Simulation summary

* orthorhombic (Pca2_1) Hf$_{0.5}$Zr$_{0.5}$O$_2$(001) ferroelectric capacitor with W(110) electrodes at zero bias, 8 cation planes thick, ordered alloy, bcc W strained to fit the film, abrupt single-domain model, polarization counted from cubic fluorite, with 1/2 O removed and 1/2 N added for each outermost cation at its top interface, polarized away from the top interface, at the interface that the polarization points away from: r2SCAN+rVV10 (remark: not checked against measurements) areal density of contacts from the film's N to the electrode's W 11.4 per nm², shortest length of contacts from the film's N to the electrode's W 2.06 Å, mean length of contacts from the film's N to the electrode's W 2.15 Å, areal density of contacts from the film's O to the electrode's W 10.1 per nm², shortest length of contacts from the film's O to the electrode's W 2.07 Å, mean length of contacts from the film's O to the electrode's W 2.14 Å
* wurtzite-phase GaN(0001) layer between two tungsten (110) contacts held at the same potential, 8 cation planes thick, bcc W strained to fit the film, single domain, at the interface that the polarization points away from: r2SCAN+rVV10 (remark: not checked against measurements; an interface reacted) areal density of contacts from the film's N to the electrode's W 29.7 per nm², shortest length of contacts from the film's N to the electrode's W 1.99 Å, mean length of contacts from the film's N to the electrode's W 2.20 Å, areal density of contacts from the film's Ga to the electrode's W 27.4 per nm², shortest length of contacts from the film's Ga to the electrode's W 2.60 Å, mean length of contacts from the film's Ga to the electrode's W 2.90 Å